First-principles data

According to r²SCAN, MoFe$_2$ZnN in P4/mmm, No. 123 has a volume per atom of 12 Å³/atom.